* LaBiIn2O6 (Pmn21): r²SCAN median optical transition energy E_med 7.216 eV
* Ca4TeSF4 (Cmmm), uniaxial [010] strain of +2.4%: HSE06+BSE median optical transition energy E_med 5.567 eV
* Mg2PbZnSe4 (Pm): HSE06+BSE median optical transition energy E_med 4.459 eV
* cubic double perovskite strontium aluminum tantalate: GGA-PBEsol median optical transition energy E_med 8.699 eV
* ordered In0.25Ga0.5Al0.25Sb (C2): GGA-PBEsol median optical transition energy E_med 2.901 eV
* ordered Y3Sc0.5Al0.5N4 (P2/m): GGA-PBEsol median optical transition energy E_med 3.162 eV
* Rb2NaCoH6 (P-3m1), +2.4% shear deformation between [0001] and [1-100]: r²SCAN median optical transition energy E_med 6.837 eV, strain energy per atom 0.149 meV per atom, shear component of the stress tensor 0.111 GPa
* ordered SnCdS1.5Se0.5 (Pmm2), lattice parameters set to Pb2Cd2S3Se values: r²SCAN median optical transition energy E_med 4.289 eV
* YSiO (R-3m): G0W0+BSE median optical transition energy E_med 3.935 eV
* caesium germanium bromide (P4/mmm): HSE median optical transition energy E_med 4.560 eV
* ordered Ga0.75Al0.25Se0.75S0.25 (P3m1), under an applied pressure of 1.5 GPa: r2SCAN+D3(BJ) median optical transition energy E_med 5.515 eV
* titanite-type CaGe2O5 (C2/c): Hartree-Fock median optical transition energy E_med 22.17 eV
* YAlO2S (P4mm): TASK median optical transition energy E_med 9.729 eV
* Sr2TiPtO6 (Fm-3m): EV93 median optical transition energy E_med 5.089 eV
* SNF (P-421c): rev-vdW-DF2 median optical transition energy E_med 7.740 eV
* ordered Mg0.5Hg0.5Se0.75S0.25 (Pm): GGA-PBEsol median optical transition energy E_med 4.222 eV